{"formula": "CuPdCa2P2", "sg": "P-6m2", "xc": "r2SCAN", "shear modulus [GPa]": 44.8, "Young's modulus [GPa]": 114, "Poisson ratio": 0.27, "density [g/cm³]": 4.50, "hydrostatic bulk modulus [GPa]": 79.0, "universal anisotropy index": 0.38}
{"formula": "SrCaZnP2", "sg": "Cmc21", "xc": "r2SCAN+SOC", "valence spin splitting [meV]": 0.00, "conduction spin splitting [meV]": 5}
{"formula": "CaNi4Sn2", "sg": "I4/mcm", "xc": "r2SCAN", "states at Fermi level with spin-orbit coupling [per eV per atom]": 0.57}
{"formula": "BaI2·2H2O", "sg": "C2/c", "xc": "r2SCAN", "hole mass (along c) [m_e]": 0.48, "hole mass (along b) [m_e]": 2.6, "hole mass (normal to the bc plane) [m_e]": 46}